DFT results

Formula, Symmetry, Method, Bandgap calculated with spin–orbit coupling (SOC) [eV]
hexagonal Ga₃La₁₀Sb₃, "P-62m, no. 189", r²SCAN, 0.00